Calculated properties

compound  case  functional  remark  E_TS − E(separated reactants) [eV]  reaction barrier from the adsorbed state [eV]  TS energy on the inhibited surface relative to that on the uninhibited surface, each at its best site [eV]
amorphous SiO2 with a methylated surface, used as a model of SiOCH, having 2.8 Si-CH3 and 1.4 OH per square nanometer  reaction Ru(tmm)(CO)3 → Ru(tmm)(CO)2* + CO (Ru(tmm)(CO)3 = tricarbonyl(trimethylenemethane)ruthenium) at a full inhibitor layer of pivalic acid (bound by tBuCOOH + OH* → C5H9O2* + H2O; 0.7 per nm²), 1.45 nm² surface unit cell  r2SCAN+rVV10  not checked against measurements; a spectator ligand has slipped on or left its metal; from a constrained structure, not a true saddle; one patch of a glass that a learned potential made; the constraint may raise the top; the slab may have a lower form; the true top may be higher  1.81  2.36  0.61